monoclinic PdNi4 (space group C2/m), (100) facet, 7.2 Å slab / DFT-PBEsol / net spin moment 0.60 Bohr magnetons per atom
tetragonal AgHg2AlS4 (space group I-42m), antimony on the mercury site, on 1 of 8 sublattice sites / DFT-r2SCAN / energy of substitution 1.87 eV
Ta2Si (space group Pnma), (100) surface, 6.7 Å film / DFT-r2SCAN / calculated band gap 0.00 eV; vs experiment: bulk Ta2Si (I4/mcm): band gap = 0 eV (metallic, no gap)
monoclinic Pb5Sn3SSe7 (space group Pm), neutral selenium-on-lead antisite (site 2 of 5), 32-atom supercell, referenced to the pure elements / DFT-r2SCAN / E_f 2.15 eV